amorphous HfO2 with 6.7 OH per nm², N atom (bonded to 2 H and N; accepting an H bond from O, donating an H bond to O) of intact adsorbed N2H4, coverage 0.84 per nm² | PBEsol ΔSCF on r2SCAN+rVV10 geometries (remark: its lab check passed, but had no case like this; one small patch, and a learned potential made the glass) | N 1s XPS peak position on a binding-energy scale zeroed at the adsorbate-free surface's vacuum level and calibrated with one measured line 405.37 eV
(101) face of alpha-cristobalite SiO2 carrying 4.9 hydroxyls per square nanometre as single silanols, N atom (in Cl2H3HfN2; bonded to H, N and Hf; accepting an H bond from O) of the adsorbed product of the step O-HfCl3* + N2H4 → O-HfCl2(NHNH2)* + HCl (earlier: HfCl4 binds at O-H and loses Cl as HCl), adsorbate coverage of 0.61 per nm² | r2SCAN ΔSCF on r2SCAN+rVV10 geometries (remark: its lab check passed, but had no case like this; the product may have lower forms) | N 1s XPS peak position on a binding-energy scale zeroed at the adsorbate-free surface's vacuum level and calibrated with one measured line 404.65 eV
bare TiN(100), N atom (bonded to H and 2 C, and to Ti of the surface) of intact adsorbed HNMe2, coverage 0.86 per nm² | RPBE ΔSCF on r2SCAN+rVV10 geometries (remark: its lab check passed, but had no case like this; the hole is probably overscreened in this small cell) | nitrogen 1s electron binding energy below the Fermi level after calibration against a single experimental peak 401.03 eV | N 1s binding energy shift relative to the substrate peak 3.81 eV
(0001) face of beta-Si3N4 bearing 6.0 NH2 and 6.0 NH species per square nanometre, N atom (in C2H10HfN3; bonded to 2 H and Hf; one of 2 alike) of the adsorbed product of the step N-Hf(NH2)(NMe2)2* + NH3 → N-Hf(NH2)2(NMe2)* + HNMe2 (earlier: Hf(NMe2)4 binds at N-H and loses NMe2 as HNMe2, then NH3 replaces the grafted group's NMe2 with NH2, releasing HNMe2), adsorbate coverage of 0.67 per nm² | r2SCAN ΔSCF on r2SCAN+rVV10 geometries (remark: its lab check passed, but had no case like this; the product may have lower forms) | N 1s XPS peak position on a binding-energy scale zeroed at the adsorbate-free surface's vacuum level and calibrated with one measured line 401.00 eV | N 1s binding energy shift relative to the substrate peak 0.58 eV | initial-state term of ΔEB(N 1s) relative to the substrate line -0.26 eV | final-state contribution to the N 1s core-level shift relative to the substrate peak 0.84 eV
amorphous Al2O3 with 7.2 OH per nm², N atom (bonded to 2 H and C, and to Al of the surface) of intact adsorbed BuNH2, coverage 0.90 per nm² | PBEsol ΔSCF on r2SCAN+rVV10 geometries (remark: one small patch, and a learned potential made the glass; the surface is metastable, as it has a lower form) | N 1s XPS peak position on a binding-energy scale zeroed at the adsorbate-free surface's vacuum level and calibrated with one measured line 405.97 eV
bare Mo(110), N atom (bonded to 2 H, and to 2 Mo of the surface) of intact adsorbed NH2, coverage 0.89 per nm² | PBEsol ΔSCF on r2SCAN+rVV10 geometries | nitrogen 1s electron binding energy below the Fermi level after calibration against a single experimental peak 398.11 eV
Ru(0001) surface with a 1/4 ML p(2×2) oxygen adlayer in hcp hollow sites, N atom (in H3N2; bonded to H and N, and to 2 Ru of the surface) of the adsorbed product of the step N2H4 → NHNH2* + H* (N2H4 dissociates at a bond to H), adsorbate coverage of 0.99 per nm² | r2SCAN ΔSCF on r2SCAN+rVV10 geometries (remark: the product may have lower forms) | nitrogen 1s electron binding energy below the Fermi level after calibration against a single experimental peak 399.32 eV
clean AlN(10-10), surface N atom (bonded to 3 Al, and to Al of the adsorbate; level with the adsorbate-free surface's top heavy atom) beside intact adsorbed AlMe3, adsorbate coverage of 1.08 per nm² | PBEsol ΔSCF on r2SCAN+rVV10 geometries (remark: its lab check passed, but had no case like this; at best metastable, as a reacted form is lower) | N 1s XPS peak position on a binding-energy scale zeroed at the adsorbate-free surface's vacuum level and calibrated with one measured line 401.21 eV | N 1s binding energy shift relative to the substrate peak -0.14 eV
OH-terminated amorphous InGaZnO4 (6.9 OH nm⁻²), N atom (bonded to 2 C and Ta, and to Ga of the surface) of intact adsorbed Ta(NMe2)5, adsorbate coverage of 0.86 per nm² | HSE06 ΔSCF on r2SCAN+rVV10 geometries (remark: its lab check passed, but had no case like this; one small patch, and a learned potential made the glass; the surface is metastable, as it has a lower form; at best metastable, as a reacted form is lower) | N 1s XPS peak position on a binding-energy scale zeroed at the adsorbate-free surface's vacuum level and calibrated with one measured line 403.07 eV
amorphous Al2O3 between TiN(001) electrodes with 5.2 more O per nm², N atom (bonded to 6 Ti at 2.10 to 2.15 Å; 3.0 Å from the defect's centre; 2.2 Å into the electrode from the electrode's outer plane) at an N vacancy (4.3 Å into the electrode from the electrode's outer plane) in a stack | r2SCAN ΔSCF (remark: atoms' shifts narrowly missed their lab check; one small model of the interface; the stack has a lower, rebuilt form) | N 1s CEBE (zero at EF, scale calibrated to one measured line) 397.13 eV | ΔBE of N 1s (reference: mean line inside the electrode, defect absent) -0.16 eV
clean NiAl(110), N atom (bonded to 2 C and Ti; one of 2 alike) of intact adsorbed Ti(NMe2)4, adsorbate coverage of 1.08 per nm² | PBEsol ΔSCF on r2SCAN+rVV10 geometries (remark: its lab check passed, but had no case like this; the hole is probably overscreened in this small cell) | nitrogen 1s electron binding energy below the Fermi level after calibration against a single experimental peak 398.39 eV
p(2×2) asymmetric-dimer reconstruction of clean Si(100), N atom (bonded to H and 2 Si, and to Si of the surface) of intact adsorbed SiMe3(NHSiMe3), adsorbate coverage of 0.85 per nm² | r2SCAN ΔSCF on r2SCAN+rVV10 geometries (remark: its lab check passed, but had no case like this; at best metastable, as a reacted form is lower) | N 1s XPS peak position on a binding-energy scale zeroed at the adsorbate-free surface's vacuum level and calibrated with one measured line 404.55 eV
CoSi2(111) (bare, Si-Co-Si termination), N atom (bonded to O, and to 2 Si and Co of the surface) of intact adsorbed NO, adsorbate coverage of 0.91 per nm² | r2SCAN ΔSCF on r2SCAN+rVV10 geometries (remark: its lab check passed, but had no case like this) | nitrogen 1s electron binding energy below the Fermi level after calibration against a single experimental peak 398.93 eV
TiN(001)/a-HfO2/TiN(001) stack with 5.2 extra O atoms per nm², mean line of the regular N atoms inside the electrode in a stack | LAK ΔSCF on r2SCAN geometries (remark: one small model of the interface; the stack has a lower, rebuilt form) | N 1s CEBE (zero at EF, scale calibrated to one measured line) 397.24 eV
Ir(111)-(2×2) with 0.25 ML of O in fcc sites, N atom (bonded to H and 2 C, and to Ir of the surface) of intact adsorbed HNMe2, adsorbate coverage of 0.98 per nm² | PBEsol ΔSCF on r2SCAN+rVV10 geometries (remark: its lab check passed, but had no case like this) | nitrogen 1s electron binding energy below the Fermi level after calibration against a single experimental peak 399.93 eV